According to r²SCAN with spin–orbit coupling, holes in Ag$_2$HfB$_2$O$_6$ (C2/m, monoclinic) has a thermoelectric power at 600 K and a carrier density of 1e+18 cm⁻³ of 770 uV/K, a thermoelectric power at 600 K and a carrier density of 1e+19 cm⁻³ of 571 uV/K, a thermoelectric power at 600 K and a carrier density of 1e+20 cm⁻³ of 374 uV/K and a thermoelectric power at 600 K and a carrier density of 1e+21 cm⁻³ of 190 uV/K.
According to HSE06 with spin–orbit coupling, stannite SnHgCu$_2$S$_4$ has an intrinsic conductivity normalised by the relaxation time τ at 600 K of 0.0044 ×10¹⁸ per Ω m s and an intrinsic conductivity normalised by the relaxation time τ at 900 K of 0.083 ×10¹⁸ per Ω m s.
According to r²SCAN+U, CsMnGa$_2$(PO$_4$)$_3$·2H$_2$O (C2/c, monoclinic) has a Cs root mean square displacement (1D RMSD) at 298 K of 0.135 Å, a Mn root mean square displacement (1D RMSD) at 298 K of 0.094 Å, a Ga root mean square displacement (1D RMSD) at 298 K of 0.072 Å, a H root mean square displacement (1D RMSD) at 298 K of 0.179 Å, a P root mean square displacement (1D RMSD) at 298 K of 0.076 Å and an O root mean square displacement (1D RMSD) at 298 K of 0.106 Å.
According to r²SCAN with spin–orbit coupling, holes in hexagonal praseodymium hydroxide has a thermoelectric power at 900 K and a carrier density of 1e+18 cm⁻³ of 719 uV/K, a thermoelectric power at 900 K and a carrier density of 1e+19 cm⁻³ of 521 uV/K, a thermoelectric power at 900 K and a carrier density of 1e+20 cm⁻³ of 327 uV/K and a thermoelectric power at 900 K and a carrier density of 1e+21 cm⁻³ of 157 uV/K.